{"formula": "dissociation of adsorbed CNH2 into adsorbed CNH and H on Mo(321)", "xc": "rev-vdW-DF2", "remark": "this method missed its lab check", "activation barrier from the adsorbed reactant [eV]": 0.97}
{"formula": "the reaction Ir(cod)(Cp)* → Ir(cod)* + (Cp)* on Ir(111)", "case": "cod: 1,5-cyclooctadiene", "xc": "optB88-vdW//rev-vdW-DF2", "remark": "the same calculation in rev-vdW-DF2 missed its lab check; the saddle is mainly another motion than the bond's breaking", "activation barrier from the adsorbed reactant [eV]": 1.03, "energy of the transition state relative to the gas-phase reactant [eV]": -0.26}
{"formula": "dissociation of adsorbed CH3CH2CH2C into CH3CH2CHC* and H* on Al-terminated Al3Ti(110)", "xc": "rev-vdW-DF2", "remark": "this method missed its lab check", "activation barrier from the adsorbed reactant [eV]": 0.58}
{"formula": "the reaction CCCHCHCC* → CHCHCC* + C2* on Si/Ti-terminated C54-TiSi2(131) (axes a < b < c)", "xc": "rev-vdW-DF2", "remark": "this method missed its lab check; the saddle has no imaginary mode on a rigid slab; a much lower path may exist; the saddle is mainly another motion than the bond's breaking", "activation barrier from the adsorbed reactant [eV]": 1.74}